First-principles data

Calculations on the jump of one host Si atom into a neighboring Si vacancy in CaSi (space group Cmcm) (3.9 Å jump with fractional vector 0, 0, -1) with PBEsol + a wind-force scattering model (remark: the same calculation in r2SCAN missed its lab check) yield a wind effective valence times resistivity, K, with the current parallel to the atomic jump (negative sign for a wind force along the electron flow) of -310 uOhm cm.

Calculations on the jump of one solute Ni atom into a neighboring Al vacancy in Al (space group Fm-3m) (2.83 Å jump with fractional vector 0, 0.5, 0.5) with RPBE + a wind-force scattering model (remark: the same calculation in r2SCAN missed its lab check) yield a wind effective valence times resistivity, K, with the current parallel to the atomic jump (negative sign for a wind force along the electron flow) of -269 uOhm cm.